With r²SCAN+rVV10, we obtain for (cyclopentadienyl)tris(dimethylamido)hafnium adsorbed on a full inhibitor layer of butylphosphonic acid (bound by BuPO3H2 → PC4H10O3* + ½ H2; 5.4 per nm²) on bare W(110) (1.48 nm² cell) a shortest H···H distance between the molecule and an inhibitor of 2.18 Å, a z-position of the precursor Hf relative to the top heavy atom of the undisturbed layer of 3.0 Å and a total Bader charge of the adsorbed molecule of 0.01 e.
Calculations on bis(ethylbenzene)molybdenum adsorbed on a full inhibitor layer of acetic acid (bound by AcOH + NH2* → C2H3O2* + NH3; 4.3 per nm²), less one molecule per cell, on amorphous Si3N4 film surface with NH2 and NH site densities of 4.3 and 4.3 nm⁻², respectively (1.16 nm² cell) with r²SCAN+rVV10 (remark: one patch of a glass that a learned potential made; the slab has a lower form) yield a shortest H···H distance between the molecule and an inhibitor of 2.16 Å, a z-position of the precursor Mo relative to the top heavy atom of the undisturbed layer of 1.5 Å and a total Bader charge of the adsorbed molecule of 0.04 e.